First-principles data

CH3CH(CH)NCHCNC(CH3)CH3 adsorbed on the Co/Si-terminated CoSi2(110) surface by rev-vdW-DF2 => d_min(C–Si), adsorbate C to surface Si 1.85 Å, d_min(C–Co), adsorbate C to surface Co 2.04 Å, d_min(N–Si), adsorbate N to surface Si 1.83 Å, d_min(N–Co), adsorbate N to surface Co 1.96 Å, largest C-C bond length inside the adsorbate 1.53 Å, longest C-N bond length in the adsorbate 1.51 Å
EtSH adsorbed on fluorinated α-Al2O3(1-102), with 8.2 terminal F and 8.2 bridging F per nm², coverage 0.82 per nm², intact by RPBE-D3//r2SCAN+rVV10 (remark: not checked against measurements; the surface is metastable, as it has a lower form; a bond of the surface opens) => adsorption energy, defined as E(adsorbate/surface) − E(surface) − E(free adsorbate) -0.63 eV